Simulation summary

a free-standing (101) film of 6 cation layers cut from anatase (I41/amd) TiO2, 2×1 cell, bare, doped with 1 N for O and 1 F for O per 39 Å² cell, dopants in the second cation layer / LDA on r2SCAN+rVV10 geometries (remark: not checked against measurements) / solution energy (taking up HF and NH3 and giving off H2O) 1.493 eV per N / change on doping in the vacuum-level step (face near the dopants minus far face) -0.15 eV
a free-standing (-111) film of 6 cation layers cut from monoclinic (P21/c) ZrO2, with 2 H2O taken up on each face, doped with 2 N for O and 1 O vacancy per 44 Å² cell, dopants in the middle layers / one-shot HSE06 on r2SCAN+rVV10 orbitals and geometries (remark: not checked against measurements) / solution energy (taking up NH3 and giving off H2O) 2.954 eV per N
unsupported 6-cation-layer slab model of the rutile (P42/mnm) SnO2 (110) surface, 2×1 cell, bare, 2 N on O sites and 1 O vacancy per 43 Å² cell, dopants in the second cation layer / PBEsol on r2SCAN+rVV10 geometries (remark: not checked against measurements) / solution energy (taking up NH3 and giving off H2O) 2.468 eV per N / change on doping in the vacuum-level step (face near the dopants minus far face) 0.16 eV